{"formula": "trigonal elemental selenium", "case": "[1-100], [0001] shear strain component = +6.75%", "xc": "DFT-LDA", "remark": "doubtful: the gap is so narrow that the bands may be crossed or inverted", "calculated band-gap energy [eV]": 0.14, "measured": "unstrained Se (P3121): band gap = 1.8 eV (298 K)"}
{"formula": "CaZrO2I2", "sg": "P4mm", "case": "at 1 GPa", "xc": "HSE06@PBE", "calculated band-gap energy [eV]": 2.12}
{"formula": "rock-salt LaN", "sg": "Fm-3m", "case": "+2.4% uniaxial strain along [001]", "xc": "DFT (PBEsol)", "calculated band-gap energy [eV]": 0.00}
{"formula": "wurtzite indium(III) antimonide", "sg": "#186", "xc": "PBE0", "remark": "doubtful: the run may have ended in a false, metastable or unconverged electronic or spin state", "calculated band-gap energy [eV]": 0.00, "measured": "InSb (ZnS type, F-43m): band gap = 0.17 eV (298 K)"}
{"formula": "Br2MnP2V", "sg": "#6", "xc": "DFT (PBEsol)", "calculated band-gap energy [eV]": 0.00}
{"formula": "Cs3As5O9", "sg": "P31m", "xc": "DFT-LDA", "calculated band-gap energy [eV]": 2.92}
{"formula": "HgS2Zn", "sg": "#156", "case": "(0001) plane strained biaxially by -3.6%", "xc": "HSE06@PBE", "calculated band-gap energy [eV]": 1.32}
{"formula": "As2Ba3La", "sg": "#71", "xc": "r2SCAN meta-GGA", "calculated band-gap energy [eV]": 0.00}
{"formula": "AlSb (aluminium antimonide)", "case": "nanosheet, in-plane uniaxial ε = +1.5%, ⊥ shortest lattice translation", "xc": "LDA (VWN)", "calculated band-gap energy [eV]": 0.00}
{"formula": "marcasite-type iron diselenide", "sg": "#58", "case": "uniaxially strained by +2.4% along [010], zero transverse strain", "xc": "HSE06 hybrid DFT", "remark": "doubtful: the k-points may have missed a band edge, or a crossing of bands", "calculated band-gap energy [eV]": 1.58, "measured": "unstrained FeSe2 (Pnnm): band gap = 0.9 eV"}
{"formula": "Li8IrO6", "sg": "P63cm", "xc": "DFT (PBE)", "calculated band-gap energy [eV]": 0.00}
{"formula": "CGe3HfSi3", "sg": "#25", "case": "(100) plane strained biaxially by -3%", "xc": "DFT (PBE)", "calculated band-gap energy [eV]": 0.00}
{"formula": "Ba2N2Zn", "sg": "#139", "case": "(100) in-plane biaxial strain of -3%, no out-of-plane cell relaxation", "xc": "PBE0@PBE", "calculated band-gap energy [eV]": 1.52}
{"formula": "C2N2NbTa3", "sg": "#156", "case": "under uniaxial strain of +2% in the [0001] direction", "xc": "DFT-LDA", "calculated band-gap energy [eV]": 0.00}
{"formula": "6H-carborundum", "case": "relaxed from P63mc", "xc": "r2SCAN meta-GGA", "calculated band-gap energy [eV]": 2.39, "measured": "band gap = 3.0 eV (6H, 300 K)"}
{"formula": "LuO6Sc2Y", "sg": "#187", "case": "at the lattice parameters of LaYSc2O6", "xc": "r²SCAN0", "calculated band-gap energy [eV]": 5.79}